tin disulfide (SnS2) (No. 227), [111] axis strained uniaxially by +1.6% by PBE0@PBE → computed band gap 2.7 eV; vs experiment: unstrained SnS2 (hexagonal, P-3m1): band gap 2.3 eV
In6P3As2Sb (No. 115) by PBEsol (remark: doubtful) → elastic constant C44 34.81 GPa, Poisson's ratio (Hill average) 0.312, Vickers hardness (empirical estimate) 3.771 GPa, longitudinal speed of sound in a polycrystal 4.169 km/s, transverse speed of sound in a polycrystal 2.181 km/s, elastic Debye temperature 239.9 K
AlGa2P3 (No. 156) by PET-OMAD-S (machine-learned potential) → volume 20 Å³ per atom
rock-salt YTe (Fm-3m) by PBE → density of states within about 0.2 eV of the Fermi level 0.606 states/eV per atom, mean Fermi velocity 7.551 10⁵ m/s, shear modulus (Hill average) 22.00 GPa, Young's modulus (Hill average) 59.05 GPa, energy relative to the P-6m2 structure -12.32 meV/atom
Cu3InAlO6 (R3m) by SevenNet-l3i5 (machine-learned potential) (remark: without LO-TO splitting) → highest zone-center phonon 567 cm⁻¹
WMoO4, sheet by PBE0@PBE → computed band gap 2.6 eV
InPt2YP (No. 129), at 5 gigapascals by PBEsol → volume 18 Å³ per atom
CdCl2-type nickel(II) chloride (No. 166), -1% equibiaxial strain in (0001) by LDA (remark: doubtful) → electron effective mass 1.04 electron masses
CaCoO2 (P4/mmm) by BLYP+U → density of states at the Fermi level 0.293 states/eV per atom, mean Fermi velocity 4.077 10⁵ m/s, spin polarisation near the Fermi level -64.21 %, largest spin moment on one atom 2.385 μB
Cd4Se3S (Pm-3m), -1% biaxial strain in the (001) plane by PET-OMAD-S (machine-learned potential) → energy relative to the unstrained cell 2.068 meV/atom, mean in-plane stress, positive in tension -1.558 GPa
TiCs2Br3I3 (No. 160), lattice parameters set to Cs2ZrBr3I3 values by PBEsol → computed smallest direct gap 0.967 eV
Cs4Au6S5 (P31m), +3% biaxial strain in the (0001) plane by PET-MAD-S 1.6+D3(BJ) (machine-learned potential) → energy relative to the unstrained cell 3.401 meV/atom, mean in-plane stress, positive in tension 0.572 GPa